First-principles data

With r2SCAN, we obtain for Ag$_3$Sb (Pmmn) (+2.25% biaxial strain parallel to (010)) a wavenumber of the lowest-lying optical phonon at the Brillouin zone centre (negative if imaginary) of 41.30 1/cm.
Calculations on V$_7$Ge (Pm$\bar{3}$) with PET-OMat-S (machine-learned potential) yield a G$_H$ of 74.68 GPa, an isotropic Young's modulus in the Voigt–Reuss–Hill (VRH) scheme of 196.7 GPa, a C$_{11}$ of 281.5 GPa, a C$_{12}$ of 127.6 GPa, a C$_{44}$ of 73.21 GPa and a polycrystalline Poisson's ratio ν (Hill average) of 0.317.